DFT results

Formula, System, Method, Remark, Quadrupole coupling C_Q of ⁶⁷Zn [MHz], Field-gradient asymmetry η
amorphous phase of InGaZnO4 (3 K/ps quench), "Zn atom (bonded to 4 O; to 5 O without the defect; 3.12 Å from the defect) at interstitial H (charge -1; as a hydroxyl; nearest metals Ga at 2.6 Å, Ga at 2.6 Å, Zn at 3.1 Å, Zn at 3.1 Å and Zn at 3.2 Å)", r2SCAN, "such values missed their lab check; a learned potential made the glass; metals trap two of the electrons, and in HSE06 such forms are almost never as stable as charge +1; includes a lasting rearrangement of the glass; the sign means little, as η is near 1", -28.9, 0.95